Computed values

| Formula | System | Method | Remark | Vertical level above valence band of Si (charge -1 to -2) [eV] | Relaxation energy after the vertical transition (charge -1 to -2) [eV] | Vertical level above valence band of Si (charge -2 to -1) [eV] | Mass-weighted displacement ΔQ between the charge states (-1/-2) [amu^½ Å] |
|---|---|---|---|---|---|---|---|
| Si vacancy close to the Si(001)/SiO2 interface in model no. 3 | 3.3 Å on the Si side of interface 2, site bonded to 4 Si atoms | HSE06 | one site in one model; a metastable level; a nearby site is lower; a lower state of another sort isn't counted; the defect moves or rebonds away from this site; includes a wider rearrangement of the stack; this method missed its lab check; includes rebonding | 1.51 | 0.90 | 1.17 | 14.1 |